First-principles data

Formula & Case & Theory & Remark & Infrared intensity (per cell, field normal to the surface) [km/mol] \\
\hline
clean Si(111)-2×2 with adatoms & band of the scissor of BH2 bonded to Si (one mode per cell) at the reacting site after the step BH3(g) → BH2* + H* (at an adatom and the nearest rest atom (bare Si and bare Si)), 1.5 nm² cell & PBEsol & not checked against measurements; the product may have lower forms & 2.5 \\
α-cristobalite SiO2(101) with 4.9 single silanols per nm² & band of the O-H stretch of hydrogen-bonded OH bonded to Si (one mode per cell) at the reacting site after the step O-MoCl4* + H2O → O-MoCl3(OH)* + HCl (earlier: MoCl5 binds at O-H and loses Cl as HCl), 1.6 nm² cell & rev-vdW-DF2 & not checked against measurements; the product may have lower forms & 150 \\
β-Si3N4(0001) surface terminated with 6.0 NH2 and 6.0 NH per nm² & band of the symmetric N-H stretch of weakly hydrogen-bonded NH2 bonded to Si (the lower in wavenumber of 2 such; 2 modes per cell) at the reacting site after the step N-H* + MoCl5 → N-MoCl4* + HCl, in-plane cell area of 1.5 nm² & PBEsol & not checked against measurements; the product may have lower forms & 58 \\
hydroxylated (-111) surface of monoclinic HfO2 with 2.3 terminal OH/nm² and 2.3 bridging OH/nm² & band of the bend of OH bonded to two Hf (the 3rd highest in wavenumber of 4 such; one mode per cell) at the reacting site after the step O-H* + Hf(OMe)4 → O-Hf(OMe)3* + MeOH, in-plane cell area of 1.3 nm² & r2SCAN+rVV10 & not checked against measurements; the product may have lower forms & 18 \\